Ba2Sc2O5 (Pbam), Sr substituting for Ba, 1 in 8 / hybrid DFT (HSE06) / theoretical largest eigenvalue gap in the neighborhood of the Fermi level: 4.205 eV / theoretical gap between the highest occupied and lowest unoccupied levels: 4.205 eV